r2SCAN+rVV10 predicts that C6H6AgNO3S (space group P21/c, #14) has a n(N 2p) per atom summed over filled states of 4.1, an occupied N 2p band center relative to the valence band maximum of -6.10 eV, a n(H 1s) per atom summed over filled states of 0.6, an occupied H 1s band center relative to the valence band maximum of -6.56 eV, a n(S 3p) per atom summed over filled states of 1.5 and an occupied S 3p band center relative to the valence band maximum of -7.42 eV.

r2SCAN gives Ca2MnPd3As4 (space group P-4m2) a n(As 4p) per atom summed over filled states of 3.9 and a centroid of the occupied As 4p PDOS (EF = 0) of -3.69 eV.

r2SCAN gives NiCo3B4 (space group Pm, #6) a n(Co 3d) per atom summed over filled states of 7.8, a centroid of the occupied Co 3d PDOS (EF = 0) of -2.59 eV, a n(Ni 3d) per atom summed over filled states of 8.7, a centroid of the occupied Ni 3d PDOS (EF = 0) of -3.14 eV, a n(B 2p) per atom summed over filled states of 2.7 and a centroid of the occupied B 2p PDOS (EF = 0) of -6.09 eV.

r2SCAN+U predicts that orthorhombic La2CoO4 (space group Cmce) has a n(La 5d) per atom summed over filled states of 1.2, an occupied La 5d band center relative to the valence band maximum of -3.50 eV, a n(La 4f) per atom summed over filled states of 0.2, an occupied La 4f band center relative to the valence band maximum of -2.63 eV, a n(Co 3d) per atom summed over filled states of 7.2 and an occupied Co 3d band center relative to the valence band maximum of -2.68 eV.